Calculated properties

Within the study of a defect (r2SCAN, against HSE06's band edges), an interstitial Cu atom in Sc2Se2S in C2/m, No. 12 is found to have a defect's formation energy in mid-gap, under the growth that favours it of 0.05 eV and an interstitial's formation energy in mid-gap, from its element of 0.05 eV.
Within DFT-r2SCAN, orthorhombic Y2Mo3O12 in Pbcn (remark: with most of the surface rearranged) is found to have an elongation of the equilibrium shape of 1.06, a flatness of the equilibrium shape of 1.287, a share of the equilibrium shape on its main form of face of 40 %, a mean surface energy of the equilibrium shape of 0.49 J/m² and a formation energy of a 5 nm particle of -2.634 eV per atom.
Within DFT-r2SCAN, CaNd5Mg3(10-10) in P6_3/mcm, No. 193 is found to have a surface energy of 0.8 J/m2.
RbCo2Al9 in P6/mmm, No. 191 was studied in r2SCAN, from the Fermi surface, where its mean plasma frequency equals 3.43 eV.
RuSbS in P21/c was studied in evGW0 from r2SCAN, where its least direct gap by evGW0 equals 1.54 eV.
Within DFT-r2SCAN, SrAu2F8 in I422, No. 97 is found to have a density of 5.78 g/cm³, an energy above competing phases of 7 meV/atom and a cohesive energy of 3.50 eV/atom.
Within r2SCAN+rVV10, CaBi2Ta2O9 in Cmc21 is found to have an energy of formation of -2.7 eV/atom.
Within DFT-r2SCAN, a neutral Hg vacancy in ordered HgSe0.25S0.75 in Pmn2_1, No. 31 is found to have a change of the net moment by a vacancy of 0.00 μB.
Within DFT-r2SCAN, a neutral La vacancy in La5CuAg4 in P4/mmm, No. 123 is found to have a change of the net moment by a vacancy of 0.00 μB.
Ag16Zn8Si7O28(AsO4) in P1, No. 1 was studied in DFT-r2SCAN, where its energy of formation equals -1.5 eV/atom.
cadmium metastannate (CdSnO3) in Pnma, No. 62 (gap: HSE06, wavelength: 589, thickness: 500) was studied in r2SCAN with independent particles and HSE06's gap, at long wavelengths, where its long-wave refractive index by independent particles equals 2.04 and its long-wave birefringence by independent particles equals 0.009.
Within DFT-r2SCAN, ordered Ta0.875Nb0.125 in I4/mmm, No. 139 is found to have a net moment of 0.0 μB/atom.